rev-vdW-DF2 predicts that GaNiZr4 (space group #124) has an average DOS within approximately ±0.4 eV of the Fermi level of 1.265 states/eV per atom.
r2SCAN predicts that CdPbSe3Sn2Te (space group #25) (remark: doubtful) has an average DOS within approximately ±0.4 eV of the Fermi level of 0.080 states/eV per atom.
HSE06 predicts that FeRuGa (space group Cm) (remark: not the ground state) has an average DOS within approximately ±0.4 eV of the Fermi level of 0.373 states/eV per atom, a spin polarization near the Fermi level of -20.40 % and a maximum spin magnetic moment on a single atom of 3.227 Bohr magnetons.
rev-vdW-DF2 predicts that Hf3S4Se4Zr (space group #164) (at the lattice parameters of Hf3TiS4Se4) has an average DOS within approximately ±0.4 eV of the Fermi level of 0.141 states/eV per atom.
SCAN+rVV10 gives Au5Mn2 (space group #12) (spin polarization neglected) an average DOS within approximately ±0.4 eV of the Fermi level of 0.911 states/eV per atom and an E − EFM (FM-initialized reference) of 2523 meV per Mn atom.
vdW-DF-cx predicts that Ba3HfNb2O9 (space group #164) has an average DOS within approximately ±0.4 eV of the Fermi level of 0.240 states/eV per atom.
MS-B86bl gives Ti2Co4GaAl (space group P4/mmm) (P4/mmm order with 100% unlike pairs) an average DOS within approximately ±0.4 eV of the Fermi level of 0.364 states/eV per atom, a spin polarization near the Fermi level of 87.25 % and a maximum spin magnetic moment on a single atom of 0.742 Bohr magnetons.
PBEsol predicts that Ni4Ru2Si10VW (space group #5) has an average DOS within approximately ±0.4 eV of the Fermi level of 0.317 states/eV per atom.
BLYP gives Fe2S3 (space group #163) an average DOS within approximately ±0.4 eV of the Fermi level of 0.885 states/eV per atom and a spin polarization near the Fermi level of -39.35 %.
r2SCAN+rVV10 predicts that Bi2Ge3S6 (space group #160) (at p = 0.5 GPa) has an average DOS within approximately ±0.4 eV of the Fermi level of 0.183 states/eV per atom.
PBEsol gives Ca3TiN3 (space group Cmcm) an average DOS within approximately ±0.4 eV of the Fermi level of 0.219 states/eV per atom.
HSE06 gives Al3CuTi2W10 (space group #42) (+1.5% (001) biaxial strain) an average DOS within approximately ±0.4 eV of the Fermi level of 0.581 states/eV per atom, a total energy per atom referenced to zero strain of 10.56 meV atom⁻¹ and a ⟨σ∥⟩ (tension positive) of 7.219 GPa.
r2SCAN+D3(BJ) predicts that NbPt3S3Se5 (space group #156) (+2.25% axial strain in the [0001] direction) has an average DOS within approximately ±0.4 eV of the Fermi level of 0.292 states/eV per atom, a total energy per atom referenced to zero strain of 0.727 meV atom⁻¹ and a uniaxial tensile stress (negative in compression) of 0.502 GPa.
AM05 gives AlAs5In5N (space group #8) an average DOS within approximately ±0.4 eV of the Fermi level of 0.127 states/eV per atom.
r2SCAN gives Co2FeMnPt8 (space group #162) an average DOS within approximately ±0.4 eV of the Fermi level of 0.848 states/eV per atom, a spin polarization near the Fermi level of -32.91 % and a maximum spin magnetic moment on a single atom of 3.913 Bohr magnetons.
vdW-DF3-opt2 gives CaPd6Bi (space group Cmmm) (P4/mmm order) an average DOS within approximately ±0.4 eV of the Fermi level of 0.565 states/eV per atom.
r2SCAN+SOC gives BiGa2Pd8 (space group #12) (at the lattice parameters of Pd8Si2Bi) an average DOS within approximately ±0.4 eV of the Fermi level of 0.392 states/eV per atom.
PBEsol gives MnNb3Si2Sn2 (space group #187) (at the lattice parameters of Nb3TiSi2Sn2) an average DOS within approximately ±0.4 eV of the Fermi level of 0.536 states/eV per atom, a spin polarization near the Fermi level of -1.44 % and a maximum spin magnetic moment on a single atom of 2.140 Bohr magnetons.
optB88-vdW predicts that Ru2CuAl6 (space group C2/m) (Immm order) has an average DOS within approximately ±0.4 eV of the Fermi level of 0.473 states/eV per atom.
WC gives Ta4Pd4AgAu3 (space group C2) an average DOS within approximately ±0.4 eV of the Fermi level of 0.475 states/eV per atom.
r2SCAN predicts that FeZn5Cd (space group Ama2) has an average DOS within approximately ±0.4 eV of the Fermi level of 0.412 states/eV per atom, a spin polarization near the Fermi level of -36.97 % and a maximum spin magnetic moment on a single atom of 2.256 Bohr magnetons.
HSE12s predicts that Fe4MnPd4Pt3 (space group #47) (under +1.5% shear between [100] and [010]) (remark: not the ground state) has an average DOS within approximately ±0.4 eV of the Fermi level of 0.319 states/eV per atom, a spin polarization near the Fermi level of -27.44 % and a maximum spin magnetic moment on a single atom of 4.409 Bohr magnetons.
HSE06 gives AsIrZr (space group #215) an average DOS within approximately ±0.4 eV of the Fermi level of 0.472 states/eV per atom.
r2SCAN gives Ge2Te7Y2 (space group #12) (remark: doubtful: it relaxed to a cell whose proportions differ from the given one's by over 8%) an average DOS within approximately ±0.4 eV of the Fermi level of 0.384 states/eV per atom.
PBEsol gives AlAsGaN (space group #25) (Pmm2 ordering, 22% unlike pairs) an average DOS within approximately ±0.4 eV of the Fermi level of 0.178 states/eV per atom and a ΔE relative to the Pmm2 ordered structure (44% unlike pairs) of 1.670 meV atom⁻¹.
r2SCAN predicts that Co12Mo2TiW (space group #187) (remark: doubtful: a missing or small moment may come from starting with too little spin, or none) has an average DOS within approximately ±0.4 eV of the Fermi level of 0.852 states/eV per atom.
WC predicts that V3WTi2C6 (space group P-3m1) (on the lattice of Ta3WTi2C6) has an average DOS within approximately ±0.4 eV of the Fermi level of 0.528 states/eV per atom.
r2SCAN gives La2Pd9Sr (space group #166) an average DOS within approximately ±0.4 eV of the Fermi level of 0.506 states/eV per atom.
PBEsol predicts that Al7Pt5Ti2 (space group #65) has an average DOS within approximately ±0.4 eV of the Fermi level of 0.449 states/eV per atom.
PBEsol gives BaCa2Ge4SrZn4 (space group #12) (at the lattice parameters of BaSrCa2Zn4Sn4) (remark: doubtful) an average DOS within approximately ±0.4 eV of the Fermi level of 0.254 states/eV per atom.
r2SCAN predicts that C5MoSi2Ta2 (space group #156) has an average DOS within approximately ±0.4 eV of the Fermi level of 0.376 states/eV per atom.
vdW-DF-cx gives C4H12AuN2O6 (space group #15) an average DOS within approximately ±0.4 eV of the Fermi level of 0.111 states/eV per atom.